[r2SCAN meta-GGA] O site occupied by F in a stack of amorphous HfO2 between two TiN(111) contacts with an extra 5.2 O per nm², 1.9 Å from the electrode's outer plane at interface 1, at a site bonded to 1 Hf + 3 Ti, 8.6×10¹³ per cm² (remark: one site in one model; the defect moves or rebonds away from this site): distance from the F atom to its nearest bonded neighbour, Hf = 2.13 Å